* clean Ru(0001), reaction HfCp(NMe2)3 → C11H22HfN3* + H* (by C-H scission; HfCp(NMe2)3 = (cyclopentadienyl)tris(dimethylamido)hafnium) at a full inhibitor layer of aniline (bound by aniline → C6H6N* + ½ H2; 1.9 per nm²), less one molecule per cell,, supercell area 1.57 nm², p<sub>gas</sub> = 10 Pa: transition-state theory on rev-vdW-DF2//r2SCAN+rVV10 (remark: not checked against measurements; with estimated vibrations) base-10 logarithm of the per-site net rate in s⁻¹ at 150 °C, assuming no competing reactions 4.1, base-10 logarithm of the per-site net rate in s⁻¹ at 250 °C, assuming no competing reactions 4.1, base-10 logarithm of the per-site net rate in s⁻¹ at 350 °C, assuming no competing reactions 4.0
* amorphous Si<sub>3</sub>N<sub>4</sub> with surface densities of 4.3 NH<sub>2</sub> and 4.3 NH per nm², reaction N-[C6H12BO2]* + MoO2Cl2 → N-MoOCl2(O[C6H12BO2])* at a full inhibitor layer of pinacolborane (bound by HBpin + H* → BC6H12O2* + H2; 1.7 per nm²), supercell area 1.16 nm², p<sub>gas</sub> = 10 Pa: transition-state theory on HSE06-D3(BJ)//r2SCAN+rVV10 (remark: not checked against measurements; its edge-sharing tetrahedra may be unusually reactive; one patch of a glass that a learned potential made; the product can fall back, so it assumes a further step that takes 1 s; the slab has a lower form; with estimated vibrations) base-10 logarithm of the per-site net rate in s⁻¹ at 250 °C, assuming no competing reactions -8.1, base-10 logarithm of the per-site net rate in s⁻¹ at 400 °C, assuming no competing reactions -9.4, base-10 logarithm of the per-site net rate in s⁻¹ at 550 °C, assuming no competing reactions -10.3
* clean TiN (100) facet, reaction Ru(tmm)(CO)3 → Ru(tmm)(CO)2* + CO* (Ru(tmm)(CO)3 = tricarbonyl(trimethylenemethane)ruthenium) at a full inhibitor layer of benzotriazole (bound by benzotriazole → C6H4N3* + ½ H2; 5.0 per nm²), supercell area 1.78 nm², p<sub>gas</sub> = 10 Pa: transition-state theory on r2SCAN+rVV10 (remark: not checked against measurements; a surface atom is drawn up, over an unknown barrier; from a constrained structure, not a true saddle; its electronic state is in doubt; the final products' energy is unknown; with estimated vibrations) base-10 logarithm of the per-site net rate in s⁻¹ at 150 °C, assuming no competing reactions -69.2, base-10 logarithm of the per-site net rate in s⁻¹ at 250 °C, assuming no competing reactions -56.5, base-10 logarithm of the per-site net rate in s⁻¹ at 350 °C, assuming no competing reactions -47.7
* methylated amorphous SiO2 (a model of SiOCH), with 2.8 Si-CH3 and 1.4 OH per nm², reaction O-H* + SiH2(NEt2)2 → O-SiH2(NEt2)* + HNEt2 (SiH2(NEt2)2 = bis(diethylamino)silane), 1.45 nm² cell, gas at 10 Pa: transition-state theory on HSE06-D3(BJ)//r2SCAN+rVV10 (remark: r2SCAN+rVV10 missed its lab check on sticking probabilities; a higher saddle may lie on the way; one patch of a glass that a learned potential made; the slab may have a lower form) base-10 logarithm of the per-site net rate in s⁻¹ at 150 °C, assuming no competing reactions 2.6, base-10 logarithm of the per-site net rate in s⁻¹ at 250 °C, assuming no competing reactions 1.5, base-10 logarithm of the per-site net rate in s⁻¹ at 350 °C, assuming no competing reactions 0.7, base-10 logarithm of the per-site net rate in s⁻¹ at 450 °C, assuming no competing reactions 0.1
* bare W(110), reaction [C2H5O]* + Mo(CO)6 → [C2H5O]Mo(CO)5* + CO at a full inhibitor layer of ethanol (bound by EtOH → C2H5O* + ½ H2; 6.7 per nm²), 1.48 nm² cell, gas at 10 Pa: transition-state theory on optB88-vdW//r2SCAN+rVV10 (remark: not checked against measurements; from a constrained structure, not a true saddle; the final products' energy is unknown; with estimated vibrations) base-10 logarithm of the per-site net rate in s⁻¹ at 150 °C, assuming no competing reactions -55.2, base-10 logarithm of the per-site net rate in s⁻¹ at 250 °C, assuming no competing reactions -45.1, base-10 logarithm of the per-site net rate in s⁻¹ at 350 °C, assuming no competing reactions -38.3
* OH-terminated amorphous TiO<sub>2</sub> (4.1 OH nm⁻²), reaction O-H* + Ru(EtCp)(dmpd) → O-Ru(EtCp)* + Hdmpd (Ru(EtCp)(dmpd) = (2,4-dimethylpentadienyl)(ethylcyclopentadienyl)ruthenium), supercell area 1.46 nm², p<sub>gas</sub> = 10 Pa: transition-state theory on r2SCAN+rVV10 (remark: this method missed its lab check on sticking probabilities; a lower path may exist; one patch of a glass that a learned potential made; the product can fall back, so it assumes a further step that takes 1 s) base-10 logarithm of the per-site net rate in s⁻¹ at 150 °C, assuming no competing reactions -2.7, base-10 logarithm of the per-site net rate in s⁻¹ at 250 °C, assuming no competing reactions -1.0, base-10 logarithm of the per-site net rate in s⁻¹ at 350 °C, assuming no competing reactions -0.1, base-10 logarithm of the per-site net rate in s⁻¹ at 450 °C, assuming no competing reactions 0.5
* OH-terminated a-MoO<sub>3</sub> (4.1 OH/nm²) as a model for molybdenum native oxide, reaction OH* + BuPO3H2 → O2P(OH)Bu* + H2O (BuPO3H2 = butylphosphonic acid), supercell area 1.46 nm², p<sub>gas</sub> = 10 Pa: transition-state theory on optB88-vdW//r2SCAN+rVV10 (remark: r2SCAN+rVV10 missed its lab check on sticking probabilities; a higher saddle may lie on the way; no saddle was found; one patch of a glass that a learned potential made; the path is probably at a poor site) base-10 logarithm of the per-site net rate in s⁻¹ at 150 °C, assuming no competing reactions -0.7, base-10 logarithm of the per-site net rate in s⁻¹ at 250 °C, assuming no competing reactions 2.5, base-10 logarithm of the per-site net rate in s⁻¹ at 350 °C, assuming no competing reactions 3.4, base-10 logarithm of the per-site net rate in s⁻¹ at 450 °C, assuming no competing reactions 3.0
* amorphous HfO<sub>2</sub> substrate (OH density 6.7/nm²) after the Ru(EtCp)2 precursor chemisorbs on O-H* and loses one ligand as EtCpH to leave O-Ru(EtCp)*, reaction Ru(EtCp)* + H2 → RuH(EtCp)* + H* (with that H on an atom that held the fragment), supercell area 1.19 nm², p<sub>gas</sub> = 10 Pa: transition-state theory on ωB97M-V//r2SCAN+rVV10 (remark: not checked against measurements; one patch of a glass that a learned potential made; the adsorbed molecule has a nearly broken bond; the product can fall back, so it assumes a further step that takes 1 s; the reference surface relaxed to a lower form; with estimated vibrations) base-10 logarithm of the per-site net rate in s⁻¹ at 150 °C, assuming no competing reactions -17.6, base-10 logarithm of the per-site net rate in s⁻¹ at 250 °C, assuming no competing reactions -16.2, base-10 logarithm of the per-site net rate in s⁻¹ at 350 °C, assuming no competing reactions -15.3, base-10 logarithm of the per-site net rate in s⁻¹ at 450 °C, assuming no competing reactions -14.7